[harmonic transition-state theory on RPBE//rev-vdW-DF2] the reaction Co(tmeda)Cl2* → Co(CH3N(CH2)CH2CH2N(CH3)CH3)Cl2* + H* on Co/Si-terminated CoSi(100) precovered with 10.2 H per nm², 1.56 nm² cell, tmeda: tetramethylethylenediamine (remark: may be too fast, as any rise to the separated fragments isn't counted; the reactant is unbound in this method, so this means little): log10 of the forward rate constant in s⁻¹ at 200 °C = -3.4, log10 of the forward rate constant in s⁻¹ at 300 °C = -0.5, log10 of the forward rate constant in s⁻¹ at 400 °C = 1.6
[DD-PBE0 on HSE06 geometries] ferroelectric orthorhombic HfO₂, pair made of a Sc-for-Hf substitution and a F-for-O substitution (Sc_Hf–F_O), charge -1, spin 1/2, on the O site with 3 Hf at a mean 2.10 Å, about C1 symmetry, nucleus: F with 1 Sc at 2.14 Å and 2 Hf at 2.18 to 2.32 Å, part of the defect, 2.32 Å from the atom with the most spin (remark: this charge is never the stable one; the electron may be partly the host's own): Fermi contact hyperfine constant for ¹⁹F = 268 MHz, axial component b of the fluorine-19 hyperfine interaction (A∥ = a_iso + 2b) = 33.2 MHz, net spin within the atom's Voronoi cell = 0.076 electrons
[DD-PBE0 on HSE06 geometries] corundum (Al₂O₃), Ni-for-Al substitution (Ni_Al), charge 0, spin 1/2, about C1 symmetry, nucleus: Al with 6 O at 1.84 to 1.98 Å, 3.49 Å from the atom with the most spin: ²⁷Al C_Q = 2.41 MHz, net spin within the atom's Voronoi cell = 0.002 electrons
[PBEsol ΔSCF on r2SCAN+rVV10 geometries] diamond(111), with one H on each top C atom, Si atom (in C3H9Si; bonded to 3 C, and to C of the surface) of the adsorbed product of the step C-H* + SiMe3(NMe2) → C-SiMe3* + HNMe2, coverage 1.14 per nm² (remark: its lab check passed, but had no case like this; the product may have lower forms): Si 2p3/2 core ionization energy (relative to the vacuum level of the surface with no adsorbate, calibrated using one experimental peak) = 104.54 eV
[DLPNO-CCSD(T)/CBS//B3LYP-D4 plus ωB97M-V/SMD solvation] hydrolysis of the Ga–P bond in the GaP cluster model Ga(OH)₂(H₂O)-PH₂ by H2O in aqueous solution, 1 further explicit water, in pure water, hydrolysis (remark: this method missed its lab check; in ωB97M-V/SMD it lies below a neighboring minimum, so is no barrier from that side; includes the metal's uptake of water; the metal may hold too few waters): Gibbs free energy of TS2 (Ga–P bond cleavage) relative to the separated reactants at 25 °C = 18.6 kJ/mol
[PBE0-D3(BJ)//ωB97X-D3(BJ)] the gas-phase protolysis Mo(NH2)Cl4 + NH3 → Mo(NH2)2Cl3 + HCl (remark: the same calculation in ωB97M-V missed its lab check on transition metals' reaction enthalpies): ΔH_rxn at 298 K = 19.2 kJ/mol
[PBEsol ΔSCF on r2SCAN+rVV10 geometries] adsorbate-free (111) surface of CoSi₂ with Si/Co/Si as its top three atomic layers, Cl atom (bonded to P; one of 3 alike) of intact adsorbed PCl3, coverage 0.91 per nm² (remark: its lab check passed, but had no case like this; at best metastable, as a reacted form is lower): Cl 2p3/2 core-level binding energy (CLBE, Fermi-level reference, aligned to one measured peak) = 199.03 eV
[rev-vdW-DF2] AlN(10-10), with one NH2 on each top Al and one H on each top N, band of the antisymmetric N-H stretch of NH2 bonded to Hf (2 modes per cell) at the reacting site after the step N-H* + N-Hf(NH2)3* → (N)2Hf(NH2)2* + NH3 (earlier: HfCl4 binds at N-H and loses Cl as HCl, then NH3 replaces the grafted group's Cl with NH2, releasing HCl (three times)), 0.9 nm² cell (remark: not checked against measurements; the product may have lower forms): infrared intensity I_⊥ (per cell, field perpendicular to the surface plane) = 4.9 km/mol
[ωB97M-V/SMD//B3LYP-D4] splitting of Si(CH₃)(OH)₂–OSiH₃ (a cluster mimicking low-k organosilica) at the Si–O bond by HF under aqueous conditions, no further explicit waters, etchant at 1 mol/L, associative path (remark: this method missed its lab check): ΔG_RC relative to isolated reactants (T = 25 °C) = 4.5 kJ/mol, Gibbs free energy of the first transition state (Si-F bond formation and H transfer) relative to the separated reactants at 25 °C = 96.6 kJ/mol, free energy of the adduct intermediate relative to the isolated reactants at 25 °C = 52.4 kJ/mol, free-energy change from the separated reactants to the second transition state (Si–O bond scission accompanied by hydrogen transfer) at 25 °C = 94.7 kJ/mol, Gibbs free energy of the product complex relative to the separated reactants at 25 °C = -10.5 kJ/mol
[r2SCAN-D4/SMD//B3LYP-D4] aqueous-phase scission of the silicon–oxygen bond in Si(OH)₂F-OSiH₃ (a molecular model for SiO₂) by H₃PO₄, no further explicit waters, etchant at 1 mol/L, associative path (remark: this method missed its lab check): Gibbs free energy of the product complex relative to the separated reactants at 25 °C = 29.1 kJ/mol
[HSE06 ΔSCF on r2SCAN+rVV10 geometries] hydroxylated bixbyite Y2O3(111), with 3.1 bridging OH per nm², C atom (in C2H6In; bonded to 3 H and In; C-In 2.18 Å) of the adsorbed product of the step O-H* + InMe3 → O-InMe2* + CH4, coverage 0.52 per nm² (remark: not checked against measurements; the product may have lower forms): chemical shift ΔE_b of the C 1s core level relative to C with 3 H and one In as bonded neighbours in an isolated In(CH3)3 molecule = -1.14 eV
[DFT (r2SCAN)] amorphous 1:2:1 indium-gallium-zinc oxide, O atom (bonded to 1 In and 2 Ga; 2.78 Å from the defect) at interstitial H (charge +1; as a hydroxyl; nearest metals Ga at 2.3 Å, Ga at 2.6 Å, In at 2.7 Å, Ga at 2.8 Å and In at 3.0 Å) (remark: such values missed their lab check; a learned potential made the glass): ¹⁷O QCC (C_Q) = 4.28 MHz, quadrupolar asymmetry parameter η_Q = 0.47
[PBEsol on r2SCAN geometries] Mo₂C in Pbcn, interstitial Be (Beᵢ) diffusion, axes a < c < b (remark: not checked against measurements): migration energy in the (010) plane = 2.03 eV, migration barrier in all three dimensions = 2.15 eV, highest saddle-point energy along the Be diffusion path relative to bulk Be = 3.75 eV
[r2SCAN + Landauer transport] Mg at the Σ9 (114)[1-10] symmetric tilt grain boundary in fcc Rh, substituting for Rh, 0.82 solute atoms per nm² (remark: this method missed its lab check on pure metals' clean boundaries; may not be converged): ΔRA relative to the clean boundary = 0.049 fΩ m², specific resistance = 0.458 fΩ m², mean probability of electron backscattering at the interface = 52.1 %, areal Landauer conductance = 1.137 ×10¹⁵ S/m²
[r2SCAN on r2SCAN+rVV10 geometries] bare (0001)-oriented slab of hexagonal La₂O₃, O atom (in C5H7O2; bonded to C, and to 2 La of the surface) of reacted acetylacetone (enol) (split into C5H7O2 (on La) and H (on O)), coverage 0.83 per nm² (remark: other products may be lower): ground-state Bader charge of O = -1.26 e
[DFT (r2SCAN)] amorphous gallium zinc oxide with an atomic Ga:Zn ratio of 2:1, O atom (bonded to 2 Ga; 3.01 Å from the defect) at interstitial H (charge -1; as H on metal; nearest metals Ga at 1.6 Å, Ga at 2.7 Å, Zn at 3.0 Å, Zn at 3.0 Å and Ga at 3.1 Å) (remark: not checked against measurements; a learned potential made the glass; usually not the lowest form at this charge; without the cell's charged background, about 0.2 eV higher per unit of positive charge; with the core hole its sign may differ): O 1s BE shift (initial state only) vs. mean O BE of the defect-free film = -0.36 eV, O 1s binding energy shift in the initial-state approximation, relative to the same atom without the defect = -0.06 eV
[hybrid DFT (HSE06)] wurtzite-structure GaN containing 16.7 at.% lithium and 16.7 at.% tantalum relative to total cations, stress-free, one quasi-random Ga32Li8Ta8N48 cell (remark: not checked against measurements): a lattice parameter = 3.268 Å, c-axis lattice parameter = 5.136 Å
[r2SCAN-D4//ωB97X-D3(BJ)] Al(CH₃)₃ + (CH₃)₂NNH₂ → Al(CH₃N(CH₃)NH)(CH₃)₂ + CH₄ (protonolysis, gas phase): ΔH_rxn at 298 K = -113.3 kJ/mol
[LAK on r2SCAN geometries] amorphous 2:1:3 indium-gallium-zinc oxide, Ga atom (bonded to 5 O; 3.76 Å from the defect) at interstitial H (charge -1; as a hydroxyl; nearest metals Zn at 2.3 Å, In at 2.5 Å, Zn at 2.6 Å, In at 2.8 Å and In at 2.8 Å) (remark: such values missed their lab check; a learned potential made the glass; it may ionize in a larger cell; metals trap two of the electrons, and in HSE06 such forms are almost never as stable as charge +1): ⁷¹Ga quadrupolar coupling constant C_Q = 10.4 MHz
[binary-encounter-Bethe (BEB) theory on G0W0 levels//ωB97X-D3(BJ)] gaseous GaMe2(nPr), name: dimethyl(propyl)gallium (remark: not checked against measurements): k_ion (Maxwellian electrons, k_BT = 2 eV) = 4.5e-16 m³/s, k_ion (Maxwellian electrons, k_BT = 3 eV) = 3.8e-15 m³/s, k_ion (Maxwellian electrons, k_BT = 5 eV) = 2.5e-14 m³/s, k_ion (Maxwellian electrons, k_BT = 10 eV) = 1.3e-13 m³/s
[DFT (r2SCAN)] amorphous 3:1:2 indium-gallium-zinc oxide, In atom (bonded to 6 O; 3.76 Å from the defect) at an O vacancy holding two H (charge 0; as two H on metals; the missing O was bonded to 2 In, 1 Ga and 1 Zn; nearest metals In at 2.0 Å, In at 2.2 Å, Ga at 2.3 Å, Zn at 2.8 Å and Ga at 3.3 Å) (remark: not checked against measurements; a learned potential made the glass; includes a lasting rearrangement of the glass; with the core hole its sign may differ): In 1s BE shift (initial state only) vs. mean In BE of the defect-free film = -0.36 eV, In 1s binding energy shift in the initial-state approximation, relative to the same atom without the defect = 0.08 eV
[r2SCAN on HSE06 geometries] 3C-SiC in F4̄3m, Fe-for-Si substitution (Fe_Si), 3C polytype, charge +2, spin 1, about Td symmetry, nucleus: Fe with 4 C at 1.91 Å, part of the defect and with the most spin (remark: transition-metal guests' couplings missed their lab check; may be spin-contaminated; the orbital term is left out, and may be large): A_iso(⁵⁷Fe) = -2.80 MHz, anisotropic ⁵⁷Fe hyperfine coupling constant b (A∥ = a + 2b) = 0.00 MHz
[DFT (r2SCAN)] V_Ga near the interface of pseudomorphic Al₀.₅Ga₀.₅N on GaN(0001), 1.0 Å into the Al0.5Ga0.5N from interface 2, the N face, (000-1), of GaN against Al0.5Ga0.5N, at a site bonded to 4 N (remark: one site in one model; a metastable level in HSE06; the defect moves or rebonds away from this site; the same calculation in HSE06 missed its lab check): defect transition level (+3/+2) above E_V of GaN = 0.28 eV
[hybrid DFT (HSE06)] V_O + NH near the interface of a-SiO₂ on a-InGaZnO₄ (model no. 2), 0.5 Å into the amorphous InGaZnO4 from interface 1 (remark: one site in one model; the passivant doesn't stay bonded at the defect): net spin moment of the cell at charge +5 = 1 μB, largest local magnetic moment by Hirshfeld analysis, on N, charge state +5 = 0.59 μB